## CoMgO$_{2}$ (Pmmm), +2% biaxial strain in the (100) plane
DFT (LDA) results
first-shell Mg bond distance (max.): 2.119 Å
strain perpendicular to the (100) plane: -1.429 %